Simulation summary

We ran DFT (r2SCAN) on tetragonal NbV₂Rh₃ (P4/mmm, tetragonal) and found that its mean Bader charge (Nb) is 0.96 e, its mean Bader charge (V) is 1.12 e and its mean Bader charge (Rh) is -1.07 e.